Calculated properties

| Formula | Symmetry | Case | Method | Remark | Result |
|---|---|---|---|---|---|
| Ba3Y2O6 | I4/mmm | (101) surface, 12.8 Å film | vdW-DF3-opt1 | doubtful: it includes the strain energy of another functional's geometry | surface energy γ 0.75 J m⁻² |
| Ti2Si3C5 | Imm2 | neutral H interstitial, 50-atom cell, μi = μi(pure element) | r²SCAN | - | defect formation energy 0.63 eV |